Calculated properties

A sheet of In2TeSe (space group P-3m1) (1 layer) was studied in PBEsol+D3(BJ) (remark: doubtful), where its valence band maximum below the vacuum level equals 5.42 eV. Within DFT-LDA, CaMg8Y3 (space group P3m1) is found to have a DOS within ~0.4 eV of E_F of 1.020 states/eV per atom. Within HSE06 hybrid DFT, RuCo3 (space group P-3m1) is found to have a calculated VBM–CBM gap of 0.00 eV. Sc10Ag8TlCd (space group I4/mmm) was studied in PET-MAD-S 1.6 (machine-learned potential), where its isotropic aggregate V_S equals 2.283 km s⁻¹ and its θ_D from the mean sound velocity equals 277.8 K. Within DFT-LDA, a slab cut parallel to the (11-20) plane of CuCoS2 (thickness ≈ 12 Å, indices referred to the ordered cell, Cd substituted for the outermost Co) is found to have a DOS within ~0.2 eV of E_F of 0.518 states/eV per atom. Within r2SCAN meta-GGA, a substitutional tungsten impurity at the tantalum site in ordered Ta0.5Nb0.5Al (space group P4/mmm) (on 1 of 8 sublattice sites) is found to have a DOS within ~0.4 eV of E_F of 0.462 states/eV per atom. CdSe (space group P42/mnm) was studied in HSEsol, where its calculated minimum direct band gap equals 1.530 eV. As measured, CdSe (α, P63mc) has a band gap of 1.74 eV (298 K). A neutral missing calcium atom in Ca2NbN3 (space group Cmc21) (supercell size: 36 atoms, reference: pure elements) was studied in r2SCAN meta-GGA, where its E_f equals 7.02 eV. The (110) surface of LaInPo2 (space group Amm2) (slab thickness = 9.7 Å) was studied in TM, where its calculated minimum direct band gap equals 0.592 eV. Within r²SCAN+SOC, a substitutional lead impurity at the antimony site in Ti4AuSbN2 (space group P-6m2) (on 1 of 4 sublattice sites) is found to have a DOS within ~0.4 eV of E_F of 0.660 states/eV per atom. Within HSE03+SOC, the (100) surface of YZrBi (space group I4/mmm) (slab thickness = 4.3 Å) (remark: doubtful: it includes the strain energy of another functional's geometry) is found to have a specific surface energy of 1.27 J m-2. ordered Y6PbAs3.5Sb3.5 (space group P-1) (near configuration) was studied in HSE06 hybrid DFT (remark: doubtful: it includes the strain energy of another functional's geometry), where its pair binding energy (negative = bound) equals 0.003 eV. A neutral native magnesium interstitial in Mg3Y3RhPd2 (space group P31m) (supercell size: 27 atoms, reference: pure elements) was studied in HSE06 hybrid DFT (remark: doubtful: it includes the strain energy of another functional's geometry), where its E_f equals 2.65 eV. Within HSE06 hybrid DFT, the (100) surface of CdHg4Se3Te2 (space group Imm2) (6.7 Å film) is found to have a valence band maximum below the vacuum level of 5.53 eV. The (010) surface of TlF (thallium(I) fluoride) (space group Pmmn) (slab thickness = 17.8 Å) was studied in r2SCAN meta-GGA, where its specific surface energy equals 0.20 J m-2. W4Mo3 (space group C2/m) was studied in PET-OMAD-S (machine-learned potential), where its cell volume per atom equals 15.6 Å^3/atom. Within DFT (PBEsol), ordered Na0.75Li0.25CaTlSn (space group P-43m) (remark: doubtful: the gap is so narrow that the bands may be crossed or inverted) is found to have a calculated VBM–CBM gap of 0.09 eV. Within r2SCAN meta-GGA, a substitutional nitrogen impurity at the tellurium site in A15 Nb3Te (on 1 of 8 sublattice sites) is found to have a length of lattice vector a of 5.253 Å, a ⟨d⟩ from the doped site to its 12 NNs of 3.004 Å and a volumetric strain based on volume per atom of -0.884 %. A substitutional potassium impurity at the rubidium site (16-fold site) in Rb4Au2O (space group P-1) (on 1 of 20 sublattice sites) was studied in HSE06 hybrid DFT, where its calculated widest gap in the density of states around E_F equals 1.536 eV and its calculated energy gap between occupied and unoccupied states equals 1.536 eV. A substitutional sodium impurity at the nickel site in Ni2In3 (space group P-3m1) (on 1 of 12 sublattice sites) was studied in r2SCAN meta-GGA, where its length of lattice vector a equals 4.408 Å, its length of lattice vector c equals 5.379 Å, its ⟨d⟩ from the doped site to its 11 NNs equals 2.878 Å and its volumetric strain based on volume per atom equals 2.889 %. A substitutional yttrium impurity at the bismuth site in rhombohedral bismuth(III) selenide (space group R-3m) (on 1 of 14 sublattice sites) was studied in PET-OMAD-S (machine-learned potential) (remark: doubtful: it includes the strain energy of another functional's geometry), where its ΔE_sub equals -3.54 eV. Within PET-MAD-S 1.6 (machine-learned potential), RuGeSi (space group P4/nmm) is found to have a ΔE_f of -0.26 eV/atom. Within r²SCAN+rVV10, CsCl-type TiRu is found to have a DOS within ~0.4 eV of E_F of 0.245 states/eV per atom. Within r2SCAN meta-GGA, a substitutional arsenic impurity at the sulfur site (site 1 of 2) in ordered Hg0.5Zn0.5S (space group Pna21) (on 1 of 16 sublattice sites) is found to have a length of lattice vector a of 6.878 Å, a b-axis length of 7.997 Å, a length of lattice vector c of 6.598 Å, a ⟨d⟩ from the doped site to its 4 NNs of 2.471 Å and a volumetric strain based on volume per atom of 0.728 %.